According to HSE06, WGa3 (Pmm2) (remark: doubtful: it includes the strain energy of another functional's geometry) has an enthalpy of formation of 0.1 eV per atom. At the MACE-MPA-0 (machine-learned potential) level, Fe1 La1 O6 Sr2 (Fm-3m) (lattice parameters set to Ba2LaFeO6 values) (remark: without LO-TO splitting) shows a highest-frequency Γ mode without LO–TO splitting of 559 cm-1. As measured, Sb2S3 (Pnma) has a band gap of 1.7 eV (orthorhombic, 300 K). According to r2SCAN50, stibnite Sb2S3 (Pnma) has a calculated electronic band gap of 3.8 eV. According to PBEsol, Fe1 La3 Sn1 (P4mm) has a volume of 28 A^3/atom.